First-principles data

compound, symmetry, method, mean density of states in a window of roughly ±0.4 eV centred on EF [states/eV per atom]
Ru₂La₃, R-3c, DFT (PBEsol), 0.691